{"compound": "Pt5S2Se8", "space_group": "C2/m", "system": "sheet, 2 layers", "method": "optB88-vdW", "conduction band minimum below the vacuum level [eV]": 4.7}
{"compound": "KAlMo2O8", "space_group": "P-3m1", "system": "(10-10) surface plane, 9.7 Å thick", "method": "HSE06@PBE", "conduction band minimum below the vacuum level [eV]": 5.5}
{"compound": "TlSe-type InTlTe2", "space_group": "I4/mcm", "system": "(101) surface plane, 8.1 Å thick", "method": "PBEsol", "remark": "doubtful: the cells may differ in a second way, such as a distortion that only some of them made, so their differences needn't come from the stated change", "conduction band minimum below the vacuum level [eV]": 3.6}
{"compound": "2H ε-GaSe", "system": "2D sheet, 4 layers thick", "experiment": "GaSe (phase not stated): electron affinity 3.35 eV", "method": "HSE06@PBE", "conduction band minimum below the vacuum level [eV]": 3.7}